HSE06 hybrid DFT gives Cs₂NaLuCl₆ (P-3m1) a calculated bandgap energy of 6.7 eV.
DFT (PBE) predicts that NaCN (P6₃mc) has a calculated bandgap energy of 5.4 eV.
HSEsol gives LuCu2ScS4 (Pm) a calculated bandgap energy of 1.9 eV.
HSE06 hybrid DFT predicts that CsCa₂InBr₆ (R3) has a calculated bandgap energy of 4.4 eV.